Q: What does r²SCAN+SOC give for neutral Vac_Zn (4-fold site) in Sr2Au4AgZn3 in P-4m2 (supercell of 30 atoms)?
A: The N(E) within ~0.4 eV of EF is 0.356 states/eV per atom.